Computed values

| Formula | Symmetry | Case | Theory | Remark | Result |
|---|---|---|---|---|---|
| copper dialuminide (CuAl<sub>2</sub>) | I4/mcm | migration of the Cl interstitial | r2SCAN | not checked against measurements | E<sub>m</sub> along [001] (no ZPE) 1.15 eV; [001] migration barrier ΔE<sub>mig</sub> including zero-point vibrational energy (ZPVE) 1.13 eV |
| Ru | P63/mmc | H migration by the interstitial mechanism | RPBE on rescaled r2SCAN geometries | the same calculation in r2SCAN missed its lab check on activation energies | E<sub>m</sub> along [001] (no ZPE) 0.49 eV; E<sub>m</sub> along [001] (incl. r2SCAN ZPE) 0.53 eV |
| Pd2Si | P-62m | N migration by the interstitial mechanism | PBEsol on rescaled r2SCAN geometries | not checked against measurements | E<sub>m</sub> along [001] (no ZPE) 1.11 eV; E<sub>m</sub> along [001] (incl. r2SCAN ZPE) 1.12 eV |
| tungsten monocarbide (WC) | P-6m2 | migration of the H interstitial | r2SCAN | not checked against measurements | E<sub>m</sub> along [001] (no ZPE) 0.72 eV; [001] migration barrier ΔE<sub>mig</sub> including zero-point vibrational energy (ZPVE) 0.60 eV |
| niobium(III) nitride (NbN) | P-6m2 | migration of the H interstitial | r2SCAN+rVV10 on rescaled r2SCAN geometries | not checked against measurements | E<sub>m</sub> along [001] (no ZPE) 1.44 eV; E<sub>m</sub> along [001] (incl. r2SCAN ZPE) 1.35 eV |
| Os | P63/mmc | H migration by the interstitial mechanism | PBEsol on rescaled r2SCAN geometries | the same calculation in r2SCAN missed its lab check on activation energies | E<sub>m</sub> along [001] (no ZPE) 0.50 eV; E<sub>m</sub> along [001] (incl. r2SCAN ZPE) 0.58 eV |
| titanium (Ti) | P6<sub>3</sub>/mmc | migration of the N interstitial | r2SCAN+rVV10 on rescaled r2SCAN geometries | the same calculation in r2SCAN missed its lab check on diffusivities | E<sub>m</sub> along [001] (no ZPE) 2.51 eV; E<sub>m</sub> along [001] (incl. r2SCAN ZPE) 2.48 eV |
| vanadium(III) nitride (VN) | P-6m2 | migration of the H interstitial | RPBE on rescaled r2SCAN geometries | not checked against measurements | E<sub>m</sub> along [001] (no ZPE) 0.81 eV; E<sub>m</sub> along [001] (incl. r2SCAN ZPE) 0.71 eV |
| iridium(IV) oxide (IrO<sub>2</sub>) | P4<sub>2</sub>/mnm | migration of the H interstitial | PBEsol on rescaled r2SCAN geometries | not checked against measurements | E<sub>m</sub> along [001] (no ZPE) 0.80 eV; E<sub>m</sub> along [001] (incl. r2SCAN ZPE) 0.65 eV |